First-principles data

crystal  system  theory  Si-N distance (bond to the leaving group) [Å]  magnitude of the imaginary frequency [cm-1]
second transition state in the aqueous cleavage of the Si-N bond of Si(NHSiH3)(NH2)2-NH2 (a cluster model of silicon nitride) by water  3 further explicit waters, in pure water, associative path; at this point: H transfer  B3LYP-D4/C-PCM  1.833  652